Simulation summary

Compound, System, Method, Remark, Result
clean C54-TiSi2(001), "Cl atom (bonded to W, and to Ti of the surface; one of 4 alike) of intact adsorbed WCl5, coverage 0.64 per nm²", RPBE ΔSCF on r2SCAN+rVV10 geometries, "not checked against measurements; the thin slab distorts; the surface is metastable, as it has a lower form; at best metastable, as a reacted form is lower", "BE(Cl 2p3/2) + Φ(adsorbate-free surface) − BE(Cl 2p3/2, Cl bonded to H in HCl gas) -5.03 eV"
hydroxylated α-Al2O3(0001) surface with 5.1 terminal and 5.1 bridging OH groups per nm², "Cl atom (no bond to the surface; accepting 3 H bonds from O) of reacted HCl (split into Cl (with no bond to the surface) and H (on O)), coverage 0.73 per nm²", PBEsol ΔSCF on r2SCAN+rVV10 geometries, not checked against measurements; other products may be lower, Cl 2p3/2 binding energy shift relative to Cl bonded to H in gas-phase HCl -3.02 eV
hydroxylated m-ZrO2(-111) slab with 4.5 bridge-bonded OH per nm² of surface, "Cl atom (bonded to 2 F, and to O of the surface) of intact adsorbed ClF3, coverage 0.75 per nm²", HSE06 ΔSCF on r2SCAN+rVV10 geometries, "not checked against measurements; at best metastable, as a reacted form is lower; less sure, as electrons probably drifted into a level that the hole pulls down", chlorine 2p3/2 core-electron binding energy shift (ΔCEBE) from Cl bonded to 3 F in gaseous ClF3 -4.27 eV
hydroxyl-terminated wurtzite ZnO(0001) with bridging OH at a surface density of 5.6 nm⁻², "Cl atom (bonded to Al) of intact adsorbed AlCl3, coverage 0.92 per nm²", PBEsol ΔSCF on r2SCAN+rVV10 geometries, "not checked against measurements; the slab has an unscreened polarization field; partly dissociated, with a bond stretched by over 18%; at best metastable, as a reacted form is lower; a bond of the surface opens", Cl 2p3/2 binding energy shift relative to Cl bonded to Al in gas-phase AlCl3 -4.61 eV
β-Si3N4(0001) surface with 6.0 NH2 and 6.0 NH groups per nm², "Cl atom (in Cl2OV; bonded to V; one of 2 alike) of the adsorbed product of the step N-H* + VOCl3 → N-VOCl2* + HCl, coverage 0.67 per nm²", HSE06 ΔSCF on r2SCAN+rVV10 geometries, "not checked against measurements; the product may have lower forms; less sure, as electrons probably drifted into a level that the hole pulls down", Cl 2p3/2 binding energy shift relative to Cl bonded to V in gas-phase VOCl3 -2.88 eV
bare (010)-oriented β-Ga2O3 surface, "Cl atom (bonded to Hf, and to 2 Ga of the surface) of intact adsorbed HfCl4, coverage 0.73 per nm²", HSE06 ΔSCF on r2SCAN+rVV10 geometries, "not checked against measurements; the surface is metastable, as it has a lower form; at best metastable, as a reacted form is lower; a bond of the surface opens", Cl 2p3/2 binding energy shift relative to Cl bonded to Hf in gas-phase HfCl4 -0.38 eV